First-principles data

formula; space group; method; remark; result; experiment
Sr5YS6; #12; r²SCAN+rVV10; metallic, and in good metals electrons carry most of the heat; "B/G ratio 1.51; longitudinal sound velocity v_L 5.45 km s⁻¹; transverse wave speed c_T 3.23 km s⁻¹; average sound velocity 3.58 km s⁻¹; Debye temperature T_D 361 K; glass limit of κ_lat 0.76 W/(m K)"; -
Ba2IrO3; #71; DFT-r2SCAN; -; "bare Drude plasma energy 3.05 eV; lowest of the three principal unscreened plasma energies 0.18 eV; lowest-energy plasmon 2.35 eV; onset of interband transitions 2.78 eV; spectral width of the transmission window above the plasmon 0.43 eV; opaque-surface solar absorptance α_sol 63 %"; -
Ba2AlPaS6; #225; r²SCAN+rVV10; -; enthalpy of formation -2.0 eV per atom; -
Y2MgCu2; #65; DFT-r2SCAN; -; "lightness (L*) 79; CIELAB a* (+ red, − green) -1; b* 3; metric chroma C*_ab 3"; -
C11H14Cl3NO3; #4; r²SCAN+rVV10 shifted to the HSE06 gap; -; "index of refraction at 589 nm along a principal axis tilted 36° from a 1.57; refractive index at 589 nm for light polarized along b 1.72; n (λ = 589 nm, E at 48° to c) 1.74"; -
BaAg3S3; #176; DFT-HSE06; -; calculated band gap 0.0 eV; -
6H-rubidium manganese trichloride; -; r²SCAN+U+rVV10; -; "largest sphere-integrated spin magnetic moment 4.44 Bohr magnetons; splitting between spin-up and spin-down bands averaged over the top 1 eV of filled states 0.004 eV; average spin splitting in the lowest 1 eV of unoccupied states 0.002 eV; energy by which the best altermagnetic configuration is favored over the best non-altermagnetic one 7.0 meV per magnetic atom"; RbMnCl3 (phase not stated): ordered moment = 4.2 μB (for Mn, 4.2 K, from (102) magnetic line, neutron diffraction)
Ca4Pt2AgAu; #166; DFT-r2SCAN; -; "ε_2^inter(0.5 eV) 20; ε_2^inter(0.75 eV) 9.6; ε_2^inter(1 eV) 12; ε_2^inter(1.25 eV) 19; ε_2^inter(1.5 eV) 19; ε_2^inter(2 eV) 13"; -